Computed values

YSc₃In₂N₆ (P2/m), neutral V_N defect (next to 4 In and 2 Sc), 24-atom cell, chemical potentials of the pure elements
functional: SevenNet-0 (machine-learned potential)
defect formation energy: 1.9 eV

ZrPdAs (P6₃/mmc), neutral V_Zr defect (site 1 of 2), 36-atom cell, chemical potentials of the pure elements
functional: rMS-RPBEl
remark: doubtful: it includes the strain energy of another functional's geometry
defect formation energy: 2.5 eV